Calculated properties

Q: What does r²SCAN+rVV10 give for monoclinic Ba₆Te₅S (C2/m, #12)?
A: The r.m.s. amplitude of vibration of sulfur parallel to the a axis at 298 K is 0.122 Å, the rms displacement u_rms of S along [010] at T = 298 K is 0.121 Å and the 298 K rms displacement ⟨u_c²⟩^(1/2) of sulfur atoms is 0.122 Å.

Task: estimate the r²SCAN+U result for MnVP2O7 (C2).
Answer: r.m.s. amplitude of vibration of manganese parallel to the a axis at 298 K 0.103 Å, rms displacement u_rms of Mn along [010] at T = 298 K 0.078 Å, 298 K rms displacement ⟨u_c²⟩^(1/2) of manganese atoms 0.106 Å, r.m.s. amplitude of vibration of vanadium parallel to the a axis at 298 K 0.079 Å, rms displacement u_rms of V along [010] at T = 298 K 0.069 Å and 298 K rms displacement ⟨u_c²⟩^(1/2) of vanadium atoms 0.075 Å

Q: What does r²SCAN give for orthorhombic YAl₂N₃ (Cmc2₁, #36)?
A: The r.m.s. amplitude of vibration of nitrogen parallel to the a axis at 298 K is 0.070 Å, the rms displacement u_rms of N along [010] at T = 298 K is 0.071 Å and the 298 K rms displacement ⟨u_c²⟩^(1/2) of nitrogen atoms is 0.069 Å.

Task: estimate the r²SCAN result for trigonal Bi₂ZnO₆ (P3̄1m, #162).
Answer: 298 K rms displacement ⟨u_c²⟩^(1/2) of bismuth atoms 0.089 Å, root-mean-square displacement of bismuth perpendicular to the c axis at 298 K 0.066 Å, 298 K rms displacement ⟨u_c²⟩^(1/2) of zinc atoms 0.103 Å, root-mean-square displacement of zinc perpendicular to the c axis at 298 K 0.096 Å, 298 K rms displacement ⟨u_c²⟩^(1/2) of oxygen atoms 0.089 Å and root-mean-square displacement of oxygen perpendicular to the c axis at 298 K 0.086 Å

Task: estimate the r²SCAN result for Cu3SbSe3 (Pnma).
Answer: r.m.s. amplitude of vibration of selenium parallel to the a axis at 298 K 0.114 Å, rms displacement u_rms of Se along [010] at T = 298 K 0.114 Å and 298 K rms displacement ⟨u_c²⟩^(1/2) of selenium atoms 0.115 Å

Q: What does r²SCAN+U give for monoclinic iron(II) diphosphate (P2₁/c, #14)?
A: The r.m.s. amplitude of vibration of oxygen parallel to the a axis at 298 K is 0.104 Å, the rms displacement u_rms of O along [010] at T = 298 K is 0.105 Å and the 298 K rms displacement ⟨u_c²⟩^(1/2) of oxygen atoms is 0.112 Å.

Q: What does r²SCAN give for tetragonal Nb₄Co₅Bi₅ (I4̄, #82)?
A: The 298 K rms displacement ⟨u_c²⟩^(1/2) of niobium atoms is 0.063 Å, the root-mean-square displacement of niobium perpendicular to the c axis at 298 K is 0.064 Å, the 298 K rms displacement ⟨u_c²⟩^(1/2) of cobalt atoms is 0.067 Å, the root-mean-square displacement of cobalt perpendicular to the c axis at 298 K is 0.067 Å, the 298 K rms displacement ⟨u_c²⟩^(1/2) of bismuth atoms is 0.069 Å and the root-mean-square displacement of bismuth perpendicular to the c axis at 298 K is 0.069 Å.

Task: estimate the r²SCAN result for rhombohedral Cu₃TaTeS₃ (R3m, #160).
Answer: 298 K rms displacement ⟨u_c²⟩^(1/2) of copper atoms 0.115 Å, root-mean-square displacement of copper perpendicular to the c axis at 298 K 0.121 Å, 298 K rms displacement ⟨u_c²⟩^(1/2) of tantalum atoms 0.076 Å, root-mean-square displacement of tantalum perpendicular to the c axis at 298 K 0.078 Å, 298 K rms displacement ⟨u_c²⟩^(1/2) of tellurium atoms 0.084 Å and root-mean-square displacement of tellurium perpendicular to the c axis at 298 K 0.105 Å

Task: estimate the r²SCAN+U result for MnGaTeO6 (C2/c).
Answer: r.m.s. amplitude of vibration of tellurium parallel to the a axis at 298 K 0.052 Å, rms displacement u_rms of Te along [010] at T = 298 K 0.052 Å, 298 K rms displacement ⟨u_c²⟩^(1/2) of tellurium atoms 0.059 Å, r.m.s. amplitude of vibration of oxygen parallel to the a axis at 298 K 0.071 Å, rms displacement u_rms of O along [010] at T = 298 K 0.071 Å and 298 K rms displacement ⟨u_c²⟩^(1/2) of oxygen atoms 0.075 Å

Task: estimate the r²SCAN result for monoclinic CaTa₂O₃(PO₄)₂ (C2/c, #15).
Answer: r.m.s. amplitude of vibration of phosphorus parallel to the a axis at 298 K 0.062 Å, rms displacement u_rms of P along [010] at T = 298 K 0.070 Å, 298 K rms displacement ⟨u_c²⟩^(1/2) of phosphorus atoms 0.061 Å, r.m.s. amplitude of vibration of oxygen parallel to the a axis at 298 K 0.097 Å, rms displacement u_rms of O along [010] at T = 298 K 0.093 Å and 298 K rms displacement ⟨u_c²⟩^(1/2) of oxygen atoms 0.092 Å

Task: estimate the r²SCAN result for SmCdGa (P-62m).
Answer: 298 K rms displacement ⟨u_c²⟩^(1/2) of samarium atoms 0.082 Å, root-mean-square displacement of samarium perpendicular to the c axis at 298 K 0.084 Å, 298 K rms displacement ⟨u_c²⟩^(1/2) of cadmium atoms 0.100 Å, root-mean-square displacement of cadmium perpendicular to the c axis at 298 K 0.092 Å, 298 K rms displacement ⟨u_c²⟩^(1/2) of gallium atoms 0.087 Å and root-mean-square displacement of gallium perpendicular to the c axis at 298 K 0.089 Å

Task: estimate the r²SCAN result for monoclinic YBiO₄ (P2₁/c, #14).
Answer: r.m.s. amplitude of vibration of yttrium parallel to the a axis at 298 K 0.077 Å, rms displacement u_rms of Y along [010] at T = 298 K 0.068 Å, 298 K rms displacement ⟨u_c²⟩^(1/2) of yttrium atoms 0.068 Å, r.m.s. amplitude of vibration of bismuth parallel to the a axis at 298 K 0.060 Å, rms displacement u_rms of Bi along [010] at T = 298 K 0.061 Å and 298 K rms displacement ⟨u_c²⟩^(1/2) of bismuth atoms 0.058 Å

Task: estimate the r²SCAN+rVV10 result for Rb2SnSbH (P21/m).
Answer: r.m.s. amplitude of vibration of rubidium parallel to the a axis at 298 K 0.173 Å, rms displacement u_rms of Rb along [010] at T = 298 K 0.169 Å, 298 K rms displacement ⟨u_c²⟩^(1/2) of rubidium atoms 0.182 Å, r.m.s. amplitude of vibration of tin parallel to the a axis at 298 K 0.153 Å, rms displacement u_rms of Sn along [010] at T = 298 K 0.151 Å and 298 K rms displacement ⟨u_c²⟩^(1/2) of tin atoms 0.152 Å

Q: What does r²SCAN give for monoclinic CaBiO₂Cl (P2₁/m, #11)?
A: The r.m.s. amplitude of vibration of calcium parallel to the a axis at 298 K is 0.102 Å, the rms displacement u_rms of Ca along [010] at T = 298 K is 0.098 Å, the 298 K rms displacement ⟨u_c²⟩^(1/2) of calcium atoms is 0.095 Å, the r.m.s. amplitude of vibration of bismuth parallel to the a axis at 298 K is 0.102 Å, the rms displacement u_rms of Bi along [010] at T = 298 K is 0.100 Å and the 298 K rms displacement ⟨u_c²⟩^(1/2) of bismuth atoms is 0.085 Å.

Task: estimate the r²SCAN result for rhombohedral diniobium trioxide (R3̄, #148).
Answer: 298 K rms displacement ⟨u_c²⟩^(1/2) of niobium atoms 0.053 Å, root-mean-square displacement of niobium perpendicular to the c axis at 298 K 0.054 Å, 298 K rms displacement ⟨u_c²⟩^(1/2) of oxygen atoms 0.074 Å and root-mean-square displacement of oxygen perpendicular to the c axis at 298 K 0.073 Å

Task: estimate the r²SCAN result for orthorhombic K₂HgCl₄·H₂O (Pbam, #55).
Answer: r.m.s. amplitude of vibration of chlorine parallel to the a axis at 298 K 0.166 Å, rms displacement u_rms of Cl along [010] at T = 298 K 0.152 Å and 298 K rms displacement ⟨u_c²⟩^(1/2) of chlorine atoms 0.179 Å

Q: What does r²SCAN give for orthorhombic SrMgPt (Pnma, #62)?
A: The r.m.s. amplitude of vibration of strontium parallel to the a axis at 298 K is 0.099 Å, the rms displacement u_rms of Sr along [010] at T = 298 K is 0.102 Å, the 298 K rms displacement ⟨u_c²⟩^(1/2) of strontium atoms is 0.101 Å, the r.m.s. amplitude of vibration of magnesium parallel to the a axis at 298 K is 0.103 Å, the rms displacement u_rms of Mg along [010] at T = 298 K is 0.104 Å and the 298 K rms displacement ⟨u_c²⟩^(1/2) of magnesium atoms is 0.110 Å.

Task: estimate the r²SCAN result for Zr3Ni4Sb2As2 (I-42m).
Answer: 298 K rms displacement ⟨u_c²⟩^(1/2) of zirconium atoms 0.066 Å, root-mean-square displacement of zirconium perpendicular to the c axis at 298 K 0.064 Å, 298 K rms displacement ⟨u_c²⟩^(1/2) of nickel atoms 0.074 Å, root-mean-square displacement of nickel perpendicular to the c axis at 298 K 0.073 Å, 298 K rms displacement ⟨u_c²⟩^(1/2) of antimony atoms 0.073 Å and root-mean-square displacement of antimony perpendicular to the c axis at 298 K 0.061 Å

Q: What does r²SCAN+U give for MgCo2SbO6 (R3)?
A: The 298 K rms displacement ⟨u_c²⟩^(1/2) of magnesium atoms is 0.071 Å, the root-mean-square displacement of magnesium perpendicular to the c axis at 298 K is 0.069 Å, the 298 K rms displacement ⟨u_c²⟩^(1/2) of cobalt atoms is 0.066 Å, the root-mean-square displacement of cobalt perpendicular to the c axis at 298 K is 0.058 Å, the 298 K rms displacement ⟨u_c²⟩^(1/2) of antimony atoms is 0.056 Å and the root-mean-square displacement of antimony perpendicular to the c axis at 298 K is 0.051 Å.

Q: What does r²SCAN give for monoclinic barium hexahydroxocuprate(II) (P2₁/c, #14)?
A: The r.m.s. amplitude of vibration of barium parallel to the a axis at 298 K is 0.105 Å, the rms displacement u_rms of Ba along [010] at T = 298 K is 0.096 Å, the 298 K rms displacement ⟨u_c²⟩^(1/2) of barium atoms is 0.098 Å, the r.m.s. amplitude of vibration of copper parallel to the a axis at 298 K is 0.106 Å, the rms displacement u_rms of Cu along [010] at T = 298 K is 0.099 Å and the 298 K rms displacement ⟨u_c²⟩^(1/2) of copper atoms is 0.096 Å.

Q: What does r²SCAN give for orthorhombic Rb₂ZnH₄ (Pnma, #62)?
A: The r.m.s. amplitude of vibration of hydrogen parallel to the a axis at 298 K is 0.212 Å, the rms displacement u_rms of H along [010] at T = 298 K is 0.215 Å and the 298 K rms displacement ⟨u_c²⟩^(1/2) of hydrogen atoms is 0.218 Å.

Q: What does r²SCAN+rVV10 give for beta-hafnium nitride iodide?
A: The 298 K rms displacement ⟨u_c²⟩^(1/2) of hafnium atoms is 0.073 Å, the root-mean-square displacement of hafnium perpendicular to the c axis at 298 K is 0.063 Å, the 298 K rms displacement ⟨u_c²⟩^(1/2) of nitrogen atoms is 0.078 Å, the root-mean-square displacement of nitrogen perpendicular to the c axis at 298 K is 0.074 Å, the 298 K rms displacement ⟨u_c²⟩^(1/2) of iodine atoms is 0.089 Å and the root-mean-square displacement of iodine perpendicular to the c axis at 298 K is 0.083 Å.

Task: estimate the r²SCAN result for rhombohedral Ba₄Nb₂WO₁₂ (R3m, #160).
Answer: 298 K rms displacement ⟨u_c²⟩^(1/2) of oxygen atoms 0.089 Å and root-mean-square displacement of oxygen perpendicular to the c axis at 298 K 0.094 Å

Task: estimate the r²SCAN+rVV10 result for orthorhombic Na₃BaSr₂Sb₃ (Amm2, #38).
Answer: r.m.s. amplitude of vibration of strontium parallel to the a axis at 298 K 0.114 Å, rms displacement u_rms of Sr along [010] at T = 298 K 0.117 Å, 298 K rms displacement ⟨u_c²⟩^(1/2) of strontium atoms 0.111 Å, r.m.s. amplitude of vibration of antimony parallel to the a axis at 298 K 0.099 Å, rms displacement u_rms of Sb along [010] at T = 298 K 0.106 Å and 298 K rms displacement ⟨u_c²⟩^(1/2) of antimony atoms 0.110 Å